wurtzite AlN with Sc on 50% of the cation sites, with the dopants confined to every second basal plane, stress-free, Al24Sc24N48 cell by r²SCAN+rVV10 -> volume per cation site 24.57 Å³, c/a ratio 1.550, mean internal parameter u 0.3912